Simulation summary

At the r2SCAN level, a Th$_2$Mn$_3$Al(20-25) slab (#166) shows an electron work function of 3.44 eV.

At the r2SCAN level, CaFeAlGe2 (P3m1) shows a D$_{calc}$ of 4.27 g/cm3, a signed distance to the hull of all other phases (positive above) of 157 meV per atom and a cohesive energy (E$_{coh}$) of 3.90 eV per atom.

According to r2SCAN, Ti$_{18}$Ga$_{22}$N$_9$ (#12) (spin-restricted) has an enthalpy of formation of -0.95 eV per atom.

At the PBEsol level, a Pd$_3$TiS$_4$(310) slab (#223) shows a surface energy per unit area of 0.07 J m-2.

At the r²SCAN+U level, CuO (#221) shows a D$_{calc}$ of 6.66 g/cm3, a signed distance to the hull of all other phases (positive above) of 413 meV per atom and a N(E$_F$) of 0.09 per eV per atom. In experiments on CuO (monoclinic, C2/c), the density is 6.4 g/cm³ (298 K).

According to r2SCAN, Cu$_4$MoO$_5$ (#8) has a V/N of 13.1 Å3/atom.

According to r²SCAN+rVV10, MnRh$_3$Sb$_4$ (#10) has a FM stabilisation energy against the most favourable competing order of -30 meV per magnetic atom.

According to r²SCAN+rVV10, InSiS (P-3m1) has an enthalpy of formation of -0.44 eV per atom.